The band of the antisymmetric Hf-O stretch of O bonded to three Hf and Mo (mixed with the Hf-O stretch of OH bonded to two Hf; the higher in wavenumber of 2 such; one mode per cell) at the reacting site after the step O-H* + MoF6 → O-MoF5* + HF on hydroxylated monoclinic HfO2(-111) slab carrying 2.3 bridging and 2.3 terminal OH groups per square nanometer (1.3 nm² cell) was studied in r2SCAN+rVV10 (remark: such values missed their lab check in r2SCAN+rVV10; other bonds also changed, which the equation doesn't show; the product may have lower forms; less sure, as it couples to atoms that were held), where its harmonic normal-mode frequency equals 606 cm^-1 and its harmonic freq. (deuterated, H → D) equals 598 cm^-1.
Within rev-vdW-DF2, the band of the Si-O stretch of O bonded to Hf and Si (mixed with the Hf-O stretch of O bonded to Hf and Si; one mode per cell) at the reacting site after the step O-HfCl3* + MeOH → O-HfCl2(OMe)* + HCl (earlier: HfCl4 binds at O-H and loses Cl as HCl) on α-cristobalite SiO2(101) surface with 4.9 single silanol groups per nm² (1.6 nm² cell) (remark: such values missed their lab check in r2SCAN+rVV10; the product may have lower forms) is found to have a harmonic normal-mode frequency of 1004 cm^-1.